Calculations on a surface Si atom (bonded to 3 Si, and to F of the adsorbate; level with the adsorbate-free surface's top heavy atom) beside reacted NF3 (split into F2HN (with H from the slab, with no bond to the surface) and F (on Si)) on Si(110), with one H on each top Si atom (coverage 0.80 per nm²) with r²SCAN+rVV10 (remark: other products may be lower) yield a Si-Si bond length (min) of 2.34 Å, a longest Si–Si bond of 2.35 Å and a Si–F(ads) bond length of 1.64 Å. With r²SCAN+rVV10, we obtain for a surface Si atom (bonded to 3 Si and 4 Ti, and to C of the adsorbate; level with the adsorbate-free surface's top heavy atom) beside intact adsorbed HCHO on clean C54-TiSi2(001) (0.64 nm⁻² coverage) (remark: the thin slab distorts; the surface is metastable, as it has a lower form) a Si-Si bond length (min) of 2.54 Å, a longest Si–Si bond of 2.59 Å, a shortest Si–Ti bond length of 2.63 Å, a length of the longest silicon–titanium bond of 2.96 Å and a Si–C(ads) bond length of 1.96 Å.